PBEsol run on Y₂RuNiGa₄ (Amm2), point defect La(Y) (next to 10 Ga and 3 Ni), 1 in 8 finished: electronic density of states near the Fermi level (within about 0.4 eV) = 0.609 states/eV per atom
r2SCAN+SOC run on Zr₅Al₃ (I4/mcm) finished: electronic density of states near the Fermi level (within about 0.4 eV) = 1.027 states/eV per atom
r2SCAN run on YIrBi (P31m), neutral Ir vacancy (next to 3 Bi and 6 Y), 27-atom cell finished: electronic density of states near the Fermi level (within about 0.4 eV) = 0.431 states/eV per atom
r2SCAN+rVV10 run on La₃YPt₈ (Cm), point defect Ni(Pt) (site 1 of 4), 1 in 24 finished: electronic density of states near the Fermi level (within about 0.4 eV) = 0.474 states/eV per atom
r2SCAN+SOC run on ZrCuGa (Imm2) finished: electronic density of states near the Fermi level (within about 0.4 eV) = 0.595 states/eV per atom
BEEF-vdW run on NbMoSi₂C₄ (P3m1), point defect Sb(Si) (site 1 of 2), 1 in 8 finished: electronic density of states near the Fermi level (within about 0.4 eV) = 0.488 states/eV per atom
MS-B86bl run on WPd₁₂In₃ (P4/mmm), neutral point defect Va(Pd) (site 5 of 5), 32-atom cell finished: electronic density of states near the Fermi level (within about 0.4 eV) = 0.508 states/eV per atom
GAM run on TaCrGaC (P6̄m2), neutral point defect Ga(Cr), 32-atom cell finished: electronic density of states near the Fermi level (within about 0.4 eV) = 0.467 states/eV per atom, spin polarization near E_F = 28.52 %, maximum spin magnetic moment on a single atom = 2.065 μ_B
LDA run on Ti₂ZrMoSe₈, point defect Sb(Se) (next to 1 Mo and 2 Ti) in a sheet, 1 in 16 finished: electronic density of states near the Fermi level (within about 0.4 eV) = 0.492 states/eV per atom, total magnetic moment per cell = 0.000 μ_B, maximum spin magnetic moment on a single atom = 0.000 μ_B
MS0 run on ScRh6Ga5 (Cmmm) finished: electronic density of states near the Fermi level (within about 0.4 eV) = 0.350 states/eV per atom
r2SCAN run on MgYPt₆ (P4/mmm) finished: electronic density of states near the Fermi level (within about 0.4 eV) = 0.709 states/eV per atom
LDA run on Ba₂RhNi (R3m) finished: electronic density of states near the Fermi level (within about 0.4 eV) = 0.996 states/eV per atom, maximum spin magnetic moment on a single atom = 0.000 μ_B
PBEsol run on TaCo₂ (Fd3̄m), point defect Mn(Ta), 12.5% Mn finished: electronic density of states near the Fermi level (within about 0.4 eV) = 1.397 states/eV per atom, spin polarization near E_F = -15.07 %, total magnetic moment per cell = 9.706 μ_B, maximum spin magnetic moment on a single atom = 2.960 μ_B
optB88-vdW run on ScZr₄Se₈ (R3̄m), neutral point defect Va(Zr) (site 1 of 2), 26-atom cell finished: electronic density of states near the Fermi level (within about 0.4 eV) = 0.234 states/eV per atom
r2SCAN+SOC run on Bi₅S₈ (F4̄3m), neutral point defect Va(S) (4-fold site), 26-atom cell finished: electronic density of states near the Fermi level (within about 0.4 eV) = 0.019 states/eV per atom
PBEsol run on Fe₅Ge₃ (C2/c), point defect Co(Fe) (site 1 of 3), 1 in 20 finished: electronic density of states near the Fermi level (within about 0.4 eV) = 0.916 states/eV per atom, spin polarization near E_F = -35.46 %, total magnetic moment per cell = 30.4 μ_B, maximum spin magnetic moment on a single atom = 2.309 μ_B
r2SCAN+rVV10 run on K₂PdNiH₆ (P3̄m1) finished: electronic density of states near the Fermi level (within about 0.4 eV) = 0.096 states/eV per atom
WC run on Rb₂WClBr₅ (I4mm) (remark: doubtful: a missing or small moment may come from starting with too little spin, or none) finished: electronic density of states near the Fermi level (within about 0.4 eV) = 0.811 states/eV per atom
SG4 run on ordered Zr₅Mo₀.₅W₀.₅ (P1̄) finished: electronic density of states near the Fermi level (within about 0.4 eV) = 1.354 states/eV per atom
MS-PBEl run on Cr3Si-type Nb₃Pt, point defect W(Nb), 1 in 24 finished: electronic density of states near the Fermi level (within about 0.4 eV) = 1.064 states/eV per atom
HSE06 run on Ti₂NbSn (Fm3̄m) finished: electronic density of states near the Fermi level (within about 0.4 eV) = 0.588 states/eV per atom
PBEsol run on AuZn (P213), neutral Au vacancy, 32-atom cell finished: electronic density of states near the Fermi level (within about 0.4 eV) = 0.280 states/eV per atom
HISS run on Ir₃PtCu₄ (C2/m), point defect Ag(Ir) (next to 8 Cu, 2 Ir and 2 Pt), 8.33% Ag finished: electronic density of states near the Fermi level (within about 0.4 eV) = 0.532 states/eV per atom
SG4 run on Pd₁₆Se₇ (I4̄3m) finished: electronic density of states near the Fermi level (within about 0.4 eV) = 0.617 states/eV per atom